{"compound": "Ag2HgS4Sn", "space_group": "I-42m, No. 121", "method": "r²SCAN+rVV10", "VB1–VB2 splitting [eV]": 0.00}
{"compound": "Cd2F2O3Se", "space_group": "Pnma, No. 62", "method": "r²SCAN", "average QTAIM atomic volume of Cd [Å^3]": 14.7, "average QTAIM atomic volume of Se [Å^3]": 16.4, "average QTAIM atomic volume of O [Å^3]": 15.1, "average QTAIM atomic volume of F [Å^3]": 14.6}
{"compound": "AsSY", "space_group": "P4/nmm, No. 129", "method": "r²SCAN", "4d orbital population per Y atom (occupied states)": 1.9, "4s orbital population per As atom (occupied states)": 1.7, "EF-referenced center of mass of the occupied As 4s partial DOS [eV]": -10.67, "4p orbital population per As atom (occupied states)": 3.4, "3p orbital population per S atom (occupied states)": 4.7, "EF-referenced center of mass of the occupied S 3p partial DOS [eV]": -3.08}
{"compound": "Ca2N5TaW", "space_group": "Cmc2_1, No. 36", "method": "r²SCAN", "bulk elastic modulus [GPa]": 62}